{"compound": "Ti", "space_group": "P6_3/mmc, No. 194", "system": "rhodium on a lattice site (Rh_Ti)", "method": "r2SCAN", "Rh magnetic moment [μB]": 0, "relaxation volume [Å3]": -6.1, "shortest Rh-Ti interatomic distance [angstrom]": 2.79}